Simulation summary

Crystal; Space group; System; Functional; Remark; ⁶⁹Ga principal hyperfine coupling constant (smallest in magnitude) [MHz]; ⁶⁹Ga A-tensor eigenvalue of intermediate magnitude [MHz]; Principal value of A(⁶⁹Ga) with the greatest magnitude [MHz]
wurtzite GaN; P63mc; vacancy of Ga, charge 0, spin 3/2, about C3v symmetry, nucleus: Ga with 4 N at 1.94 to 1.96 Å, 4.93 Å from the atom with the most spin; HSE06 hybrid DFT; the isotropic part lacks core polarization; -2.83; -2.83; -3.00